At the PBEsol level, $\mathrm{Zr_{Ti}}^{0}$ in a sheet of ordered Zr$_{0.25}$Ti$_{0.75}$Te$_{2}$ (cell size N$_{atoms}$ = 36) shows a work function of 4.84 eV.
According to r²SCAN+D3(BJ), the (010) facet of Sc$_{6}$Sb$_{3}$AsSe$_{2}$ (C2/m) (17.7 Å thin film) has a work function of 3.69 eV.
According to PBEsol, the (10-10) facet of LaRuZn (P-62m) (12.0 Å thin film) has a work function of 2.91 eV.
At the LDA level, the (0001) facet of Mg$_{3}$YSc$_{3}$ (P6$_{3}$/m) (10.5 Å thin film) shows a work function of 3.83 eV.
According to PBEsol, the (11-20) facet of LiReO$_{3}$ (R3c) (5.1 Å thin film) has a work function of 4.00 eV.
At the vdW-DF-C09 level, the (100) surface of V3Ru5 (Pbam) (5.2 Å film) shows a work function of 4.16 eV.
According to r2SCAN, $\mathrm{V_{Hf}}^{0}$ (site 3 of 3) in a sheet of ordered HfS$_{0.5}$Se$_{1.5}$ (cell size N$_{atoms}$ = 36) (remark: doubtful) has a work function of 6.24 eV.
At the HSE06 level, the (110) facet of tetragonal MoO$_{2}$ (9.8 Å thin film) shows a work function of 4.40 eV. When MoO2 (P21/c) is measured, the work function is 5.9 eV (photoemission spectroscopy).
According to r2SCAN, the (110) surface of TiTaMo2 (P4mm) (6.7 Å film) has a work function of 4.71 eV.
At the HSE06 level, a (010)-oriented film of TiPd (around 11 Å in thickness, indices relative to the ordered structure's axes) shows a work function of 4.04 eV.
At the HSE06 level, the (11-20) surface of CaYSeS (R3m) (5.9 Å film) shows a work function of 2.29 eV.
According to r2SCAN, the (100) facet of Ag$_{2}$Al (P4/nmm) (4.3 Å thin film) has a work function of 4.28 eV.
At the mBEEF level, the (110) facet of TiPt$_{2}$Zn$_{2}$ (C2/m) (9.8 Å thin film) shows a work function of 5.02 eV.
According to r2SCAN, the (001) surface of FeCoNi (Pnma) (11.2 Å film) (remark: doubtful: the cells may differ in a second way, such as a distortion that only some of them made, so their differences needn't come from the stated change) has a work function of 4.03 eV.
According to PBEsol, the (001) surface of La3GeS2 (Immm) (12.5 Å film) has a work function of 2.30 eV.
According to PBEsol, the (001) surface of TiTa5W6 (Immm) (13.6 Å film) has a work function of 4.89 eV.
According to r2SCAN, the (100) facet of Sc$_{5}$NO$_{5}$ (C2/m) (4.7 Å thin film) has a work function of 2.21 eV.
At the HSE06 level, the (110) facet of FePt$_{5}$Zn$_{4}$ (P4/mmm) (7.9 Å thin film) shows a work function of 4.67 eV.
At the vdW-DF2 level, the (0001) surface of YZr3 (P63/mmc) (5.2 Å film) shows a work function of 2.84 eV.
According to r2SCAN, the (110) facet of IrPdSi$_{2}$ (Pmc2$_{1}$) (9.0 Å thin film) has a work function of 4.58 eV.
According to HISS, a (110)-oriented film of La$_{4}$Sc (approximately 8 Å thick, {100} in cubic notation, with yttrium replacing the outermost lanthanum) has a work function of 2.79 eV.
At the PBEsol level, the (111) facet of NbMo (Fd-3m) (11.1 Å thin film) shows a work function of 4.00 eV.
At the HSE06 level, the (110) facet of Ti$_{3}$NSe (Cmcm) (9.2 Å thin film) shows a work function of 3.50 eV.
According to r2SCAN, the (110) facet of Nb$_{2}$CrMn (Fm-3m) (8.6 Å thin film) has a work function of 4.44 eV.
According to PBEsol, the (110) facet of HfFe$_{2}$Ge (Fm-3m) (16.7 Å thin film) (remark: doubtful) has a work function of 4.33 eV.
At the r2SCAN level, the (100) facet of CrIr$_{2}$Rh (Ama2) (8.5 Å thin film) shows a work function of 5.06 eV.
According to HSE06, the (001) facet of Li$_{2}$CuSn$_{2}$ (I4$_{1}$/amd) (9.6 Å thin film) has a work function of 3.91 eV.
According to r2SCAN, the (11-20) facet of LaAu$_{2}$ZnGa$_{2}$ (P-3m1) (8.8 Å thin film) has a work function of 3.97 eV.
At the HSE12s level, a (101)-oriented film of Zr$_{6}$C$_{2}$N (t$_{film}$ ≈ 10 Å, surface ∥ parent {301}_tet, B replacing the outermost C) shows a work function of 3.35 eV.
At the r2SCAN level, the (110) facet of Mn$_{2}$FeAs (F-43m) (6.0 Å thin film) (remark: doubtful) shows a work function of 4.33 eV.
According to LDA, a (11-20)-oriented film of Ti$_{6}$GaN (thickness: approx. 12 Å, indexing: ordered cell, substitution: Hf for outermost Ti) has a work function of 3.79 eV.
At the BEEF-vdW level, the (110) surface of AuSb (Fm-3m) (8.0 Å film) shows a work function of 4.94 eV.